First-principles data

Crystal & Symmetry & Case & Method & Remark & Result \\
\hline
zinc-blende cadmium sulphide & F-43m & P_S & DFT-HSE06 & - & d_min(P–S), q = +2 2.11 Å; Δr(P) from the lattice site, q = +2 1.11 Å; d_min(P–S), q = +1 2.21 Å; Δr(P) from the lattice site, q = +1 0.70 Å; d_min(P–Cd), q = 0 2.51 Å; Δr(P) from the lattice site, q = 0 0.06 Å \\
indium bismuthide & P4/nmm & r2SCAN-relaxed structure & DFT-r2SCAN & without dispersion, so weakly bound layers or chains may lie too far apart & average Fermi velocity 7.69 ×10⁵ m/s \\
Ge(001)-(2×1):Cl surface, apart from the reacting sites & - & reaction Ge2H6(g) → GeH3* + GeH3* (dissociative adsorption) at the two atoms of one dimer (bare Ge and bare Ge), 2.56 nm² supercell & r2SCAN+rVV10 & not checked against measurements & adsorption energy prior to reaction, negative for binding -0.85 eV; overall reaction energy, from the separated reactants to the product -2.22 eV \\
3C-silicon carbide & - & B_C, 3C polytype, charge 0, spin 1/2, about C1 symmetry, nucleus: C with 4 Si at 1.89 to 1.91 Å, 3.04 Å from the atom with the most spin & r2SCAN on HSE06 geometries & - & net spin within the atom's Voronoi cell 0.065 electrons \\
step with initial state cyclo[C(CH(CH3)2)CHCHC(CH3)(O)CHCH]* and final state cyclo[C(CH(CH3)2)CHCC(CH3)(O)CHCH]* + H* on Ru (10-15) & - & - & r2SCAN+rVV10//rev-vdW-DF2 & not checked against measurements & reaction energy E_rxn, non-interacting separate adsorbates -0.26 eV \\
As(NMe2)3 adsorbed on bare Cu(111) & - & coverage 1.14 × 10¹⁴ cm⁻², molecular state & r2SCAN+rVV10 & this method missed its lab check & adsorption energy E_ads (negative = exothermic) -1.62 eV \\
Cl-covered Si0.5Ge0.5(001)-2×1, strained to the lattice of Si (−2.0%) & - & reaction SiCl2(g) + Cl* → SiCl3* (insertion in a surface bond) at a surface Si atom, 2.36 nm² cell & HSE06-D3(BJ)//r2SCAN+rVV10 & not checked against measurements; one random arrangement of the alloy & ΔE‡ (from the adsorbed state) 0.34 eV; ΔETS with reactants at infinite separation as reference -0.07 eV; activation energy for the back reaction 1.72 eV; Ea,overall (largest energy increase from any state to a later one) 0.34 eV \\
wz-AlN with La on 16.7% of all cation sites, added plane by plane to adjacent (0001) layers & - & unstrained Al40La8N48 supercell & DFT-PBEsol & - & static relative permittivity εr normal to c at constant strain 12.91; κ33 (static, fixed strain) 13.36 \\
monoclinic HfO2 & P21/c & interstitial N next to interstitial N, charge 0, atom: N with 1 N at 1.14 Å and 5 Hf at 2.33 to 2.91 Å, part of the defect & PBEsol ΔSCF on r2SCAN geometries & such values missed their lab check & N 1s XPS chemical shift vs. N on the O site (q = -1) 5.10 eV \\
IrO2/o-Hf0.5Zr0.5O2/IrO2 stack in short circuit ((001)-oriented Pca2_1 film, O-terminated (100) electrodes) & - & 4 cation planes thick, ordered alloy, rutile IrO2 strained to fit the film, abrupt single-domain model, polarization counted from cubic fluorite, polarity named as it started, planes counted from the interface that the polarization points away from & r2SCAN+rVV10 & not checked against measurements; the film distorted out of its phase & layer-averaged cation Bader charge (cation layer 1) 2.64 e; layer-averaged cation Bader charge (cation layer 2) 2.67 e; layer-averaged cation Bader charge (cation layer 3) 2.67 e; layer-averaged cation Bader charge (cation layer 4) 2.64 e \\
HZO & Pc & (V_O + V_Zr) complex, polar orthorhombic phase, Hf and Zr in alternate (001) planes, charge -3, spin 1/2, on the O site with 1 Hf and 2 Zr at a mean 2.11 Å, about C1 symmetry, nucleus: O with 2 Zr at 2.09 to 2.27 Å and 2 Hf at 2.12 to 2.25 Å, 2.09 Å from the atom with the most spin & DFT-HSE06 & - & a_iso(¹⁷O) -15.3 MHz; anisotropic part b of the ¹⁷O hyperfine interaction (A∥ = a_iso + 2b) -2.07 MHz; ¹⁷O NQCC -1.29 MHz; quadrupole asymmetry parameter 0.41; net spin within the atom's Voronoi cell 0.015 electrons; s-projected spin magnetization within the atom's PAW sphere 0.002 electrons \\
*CoH(PF3)4 → *Co(PF3)4 + *H on the Co/Si-terminated CoSi(100) facet & - & - & r2SCAN+rVV10//rev-vdW-DF2 & the same calculation in rev-vdW-DF2 missed its lab check; no saddle was found on the path; the slab's lower magnetic state isn't used & activation energy along the proposed path, from the adsorbed reactant 0.32 eV; E_max(proposed path) − E(gas-phase reactant) -0.51 eV \\
4-layer stack of InSe in AbbA BccB AbbA BccB stacking & - & stacking order: bottom → top, anions: uppercase & optB86b-vdW & not checked against measurements & site-averaged electrostatic potential difference φ_2 − φ_1 (layers indexed bottom to top) 9.4 mV; site-averaged electrostatic potential difference φ_3 − φ_2 (layers indexed bottom to top) 12.1 mV; site-averaged electrostatic potential difference φ_4 − φ_3 (layers indexed bottom to top) -29.6 mV \\
amorphous Si3N4 with 4.3 NH2 and 4.3 NH per nm² & - & acetylacetone (enol) adsorbed, 1.16 nm² cell & r2SCAN+rVV10 & not checked against measurements; one patch of a glass that a learned potential made; the slab has a lower form & adsorption energy for molecular (undissociated) adsorption, negative if favorable -0.72 eV \\
GaF3(01-12) with a single GaF3 unit added & - & reaction Ga* + F* + Hacac(g) → Ga(acac)* + HF(g) at the added Ga atom (originally bonded to 6 F), 2.01 nm² supercell & HSE06-D3(BJ)//r2SCAN+rVV10 & not checked against measurements & ligand-uptake reaction energy -0.75 eV \\
the gas-phase reaction MoF6 + NH3 → MoF5(NH2) + HF & - & - & PBE0-D3(BJ) & - & magnitude of the imaginary frequency at the transition state 192 cm⁻¹; transition-state N-H bond length (bond being broken) 1.492 Å; transition-state Mo-F bond length (bond being broken) 2.449 Å; forming F-H bond length in the transition state 1.004 Å; forming Mo-N bond length in the transition state 2.055 Å \\